Q: What does DFT (r2SCAN) give for the scandium gallium nitride Sc$_{3}$GaN$_{4}$ [Pmmm] (+2.4% biaxial strain parallel to (010), zero out-of-plane strain)?
A: The mean nearest-neighbour distance is 2.241 Å, the distance from scandium to the closest atom in its first coordination shell is 2.243 Å and the longest center-to-vertex distance in the Sc coordination polyhedron is 2.300 Å.

Q: What does DFT (PBEsol) give for La2AsTe [P4/mmm] (remark: without LO-TO splitting)?
A: The maximum zone-center phonon frequency (no LO-TO splitting) is 179 1/cm.

Task: estimate the DFT (r2SCAN) result for Pb$_{3}$Sn$_{3}$S$_{2}$Se$_{4}$ [P-3m1] (uniaxial strain ε = +0.75% along [1-100]).
Answer: average transverse strain -0.231 %

Q: What does DFT (PBEsol) give for alpha-SnS [Pnma] (at 2 GPa) (remark: without LO-TO splitting)?
A: The maximum zone-center phonon frequency (no LO-TO splitting) is 278 1/cm.

Q: What does MS0 give for the tantalum hafnium indium carbide TaHfInC [P-6m2]?
A: The formation energy per atom is -0.57 eV atom⁻¹.

Q: What does HSE03 give for the nickel sulfide Ni$_{3}$S$_{2}$ [R32]?
A: The average DOS within approximately ±0.2 eV of the Fermi level is 0.340 states/eV per atom.

Task: estimate the DFT (PBEsol) result for ScGeNO$_{2}$ [Imma] (remark: without LO-TO splitting).
Answer: maximum zone-center phonon frequency (no LO-TO splitting) 747 1/cm

Q: What does HISS give for Ni$_{2}$RhAl intermetallic [P4/mmm] (remark: doubtful: it relaxed to a cell whose proportions differ from the given one's by over 8%)?
A: The calculated VBM–CBM gap is 0.00 eV.